{"formula": "IrSc2Y", "sg": "Cmcm", "xc": "r²SCAN", "plasma energy [eV]": 2.19, "RMS Fermi velocity [×10⁵ m/s]": 1.92, "interconnect figure of merit ρλ [×10⁻¹⁶ Ω m²]": 21.8, "smallest intraband plasma frequency [eV]": 1.96, "largest principal plasma frequency [eV]": 2.42, "resistivity–mean free path product along the best axis [×10⁻¹⁶ Ω m²]": 17.9}